Computed values

Crystal, Theory, Length of the reacting Ta–Cl bond in the first reactant [angstrom], Mayer bond order in reactant 1 of the Ta–Cl bond involved in the reaction, First reactant's Hirshfeld charge on tantalum [e], Reacting H-O bond distance in reactant 2 [angstrom], Mayer bond index for the H-O bond that reacts in the second reactant
gas-phase proton-transfer reaction Ta(CH3O)2Cl3 + CH3OH → Ta(CH3O)3Cl2 + HCl, ωB97X-D3(BJ), 2.30, 1.12, 0.69, 0.96, 0.98